Simulation summary

When the C_i defect in BiSbTe3 (P2/m) (ordered phase of the alloy) is calculated with DD-RSH-CAM, the distance from the C atom to its nearest neighbour, Te (charge -2) is 2.11 Å.

When splitting of HCOOH* into HCO* and OH* on the (110) face of molybdenum with preadsorbed oxygen at 6.2 × 10¹⁴ cm⁻² (simulation cell of 1.12 nm² in the surface plane) is calculated with r²SCAN+rVV10//rev-vdW-DF2 (remark: the same calculation in rev-vdW-DF2 missed its lab check on clean surfaces' barriers; the layer rearranges into a higher form than its reference, and a lower one may exist), the activation barrier from the adsorbed reactant is 0.37 eV, the reverse activation barrier from the separately adsorbed products is 1.85 eV and the energy of the transition state less that on the clean surface, both relative to the gas is 0.49 eV.

When Ag segregant at the N-terminated Mo(110)/WC-type TaN(0001) coincidence interface (interfacial solute density of one atom per 1.05 nm², 15:14 surface cells in coincidence at 0.4°, TaN side strained by 1.4% and -0.7%) is calculated with DFT (r2SCAN) (remark: not checked against measurements; an idealized interface, with no sites tried inside the TaN; the fracture surfaces are metastable), the free-surface segregation energy from a substitutional site in bulk Mo (negative if bound) (solute on the Mo fracture surface) is -2.36 eV.

When the transition state of the gas-phase ligand exchange IrCl(CO)3 + Si2H6 → IrH(CO)3 + SiH3SiH2Cl (singlet path, step 2 of 2) is calculated with ωB97X-D3(BJ), the Si-Cl distance (bond that the reaction forms) is 2.28 Å and the Si-Cl Mayer bond order (bond that the reaction forms) is 0.76.

We ran hybrid DFT (HSE06) on P_Si-V_Si in 4H-SiC (at the h site of Si and the k site of Si, spin moment 2 μB in charge state -1 and 1 μB in charge state -2) (remark: such values missed their lab check) and found that its relaxation energy (charge -1, from the geometry of charge -2) is 0.33 eV, its Huang Rhys factor (charge -1, from the geometry of charge -2) is 4.5, its effective phonon energy (charge -1, along the -1/-2 configuration coordinate) is 64 meV, its relaxation energy (charge -2, from the geometry of charge -1) is 0.32 eV, its Huang Rhys factor (charge -2, from the geometry of charge -1) is 4.1 and its effective phonon energy (charge -2, along the -1/-2 configuration coordinate) is 68 meV.

When a surface Cu atom (bonded to 9 Cu, and to Sn of the adsorbate; 0.2 Å below the adsorbate-free surface's top heavy atom) beside intact adsorbed Sn(OMe)4 on adsorbate-free Cu(111) (adsorbed at an areal density of 1.14/nm²) is calculated with r²SCAN ΔSCF on r²SCAN+rVV10 geometries (remark: its lab check passed, but had no case like this; partly dissociated, with a bond stretched by over 18%), the core-level Cu 2p3/2 binding energy (from the Fermi level, calibrated to one measured line) is 933.08 eV, the core-level Cu 2p3/2 binding-energy shift (relative to the substrate's own line) is 0.27 eV, the initial-state part of the Cu 2p3/2 shift (relative to the substrate's own line) is 0.23 eV and the final-state (screening) part of the Cu 2p3/2 shift (relative to the substrate's own line) is 0.04 eV.

We ran PBEsol ΔSCF on r²SCAN+rVV10 geometries on a C atom (bonded to O and 2 C; one of 2 alike) of intact adsorbed acetylacetone (enol) on clean anatase TiO2(101) (adsorbed at an areal density of 0.86/nm²) (remark: less sure, as electrons probably drifted into a level that the hole pulls down) and found that its core-level C 1s binding energy (from the vacuum level of the adsorbate-free surface, calibrated to one measured line) is 293.03 eV.

When Ti diffusion via vacancies in Ta2AlC (P63/mmc) (Ti substituting for Al together with an Al vacancy as the initial state, whose lowest-energy solute-vacancy complex places Ti on an Ta site) is calculated with optB86b-vdW on r²SCAN geometries (remark: the same calculation in r2SCAN missed its lab check; diffusion in real samples may be far faster), the activation energy of diffusion with equilibrium vacancies (against bulk Al) is 4.08 eV.

We ran r²SCAN+rVV10 on ZnEt2 adsorbed on GaN(0001), with H on three in four of the top Ga atoms (0.95 intact molecules per nm²) (remark: partly dissociated, with a bond stretched by over 18%; the slab has an unscreened polarization field; at best metastable, as a reacted form is lower in r2SCAN+rVV10; a bond of the surface opens) and found that its net Bader charge on the adsorbate is 0.14 e and its vacuum level shift on adsorption is -1.16 eV.

When RuO2 (P42/mnm) (rutile type, shear system (010)[001], other stress components held at zero) is calculated with RPBE (remark: not checked against measurements; in r2SCAN an instability sets in before the peak; the crystal gives way abruptly), the engineering shear strain at the peak stress is 24.5 %.

When a Ga atom (bonded to 4 O; 3.25 Å from the defect) at an O vacancy holding one H (charge +1; as H on metal; the missing O was bonded to 1 Ga and 3 Zn; nearest metals Ga at 1.8 Å, Zn at 2.0 Å, Zn at 2.3 Å, Zn at 2.8 Å and Ga at 3.4 Å) in non-crystalline In–Ga–Zn oxide with [In]:[Ga]:[Zn] = 1:3:6 is calculated with HSE06 on r²SCAN geometries (remark: such values missed their lab check; a learned potential made the glass), the quadrupole coupling C_Q of ⁷¹Ga is 18.8 MHz.

When the reaction AsH3(g) → AsH2* + H* (dissociative adsorption; AsH2 goes to the Al atom and H to the N atom) at two top atoms that face each other across a trough (bare Al and bare N) on clean (10-10)-oriented AlN surface (periodic cell with a 1.23 nm² cross section) is calculated with transition-state theory on HSE06-D3(BJ)//r²SCAN+rVV10 (remark: r2SCAN+rVV10 missed its lab check on barriers), the log10 of the rate constant of crossing the barrier in s⁻¹ (from the adsorbed state, 1100 °C) is 12.2, the log10 of the rate constant of crossing the barrier in s⁻¹ (from the adsorbed state, 1350 °C) is 12.4 and the log10 of the rate constant of crossing the barrier in s⁻¹ (from the adsorbed state, 1600 °C) is 12.5.